Calculated properties

rutile SnO2 (space group P42/mnm), Al on Sn's site next to Nb on Sn's site, charge +1, spin 1/2, about Cs symmetry, nucleus: Sn with 6 O at 2.01 to 2.22 Å, 2.22 Å from the atom with the most spin / DD-PBE0 on HSE06 geometries (remark: the isotropic part lacks core polarization) / isotropic ¹¹⁹Sn hyperfine coupling constant A_iso: 92.0 MHz / axial component b of the tin-119 hyperfine tensor (A∥ = A_iso + 2b): 4.65 MHz